DFT results

Compound  Symmetry  Case  Method  Theoretical energy band gap [eV]  measured
orthorhombic ZnSiN2  Pna21  +1.5% uniaxial strain along [100]  HSE06@PBE  4.81  -
Li4TeSeO8  Amm2  +1.5% biaxial strain in the (001) plane  HSE06@PBE  4.41  -
Cd6S5Se  #156  -  LAK  1.58  -
bismuth niobate  #115  -  HSE06@PBE  2.08  BiNbO4 (phase not stated): band gap 3.5 eV
B1 indium nitride  -  -  HSEsol  0.89  InN (phase not stated): band gap 0.7 eV (typical value)
barium strontium tantalum oxide (BaSrTa2O6)  #123  -  TPSS  0.00  -
GST124  -  2D form  DFT-PBEsol  0.33  -
strontium hafnium zirconium oxide (Sr3Hf2ZrO9)  #123  +3% biaxial strain in the (001) plane, other dimensions held  HSE06@PBE  5.15  -